Simulation summary

## double perovskite Ca₂InNbO₆
r2SCAN meta-GGA results
r2SCAN-calculated gap in the absence of spin-orbit effects: 4.04 eV

## RbVI₃ (space group P6₃cm, No. 185)
r²SCAN+U+rVV10 results
Vzz at the Rb nucleus: 1.49 ×10²¹ V/m²
EFG asymmetry parameter η at the Rb site: 0.37
magnitude of e²qQ/h at the Rb site: 4.82 MHz
highest nuclear quadrupole resonance frequency of rubidium: 2.46 MHz

## Na₂Hf(PO₄)₂ (space group P3̄, No. 147)
r2SCAN meta-GGA results
ΔHf: -2.8 eV atom⁻¹

## Hf₄Fe₂Sn₅ (space group P2/m, No. 10)
r2SCAN meta-GGA results
elastic stiffness C11: 169 GPa
elastic stiffness C12: 64.3 GPa
elastic stiffness C13: 64.0 GPa
elastic stiffness C22: 158 GPa
elastic stiffness C23: 77.1 GPa
elastic stiffness C33: 166 GPa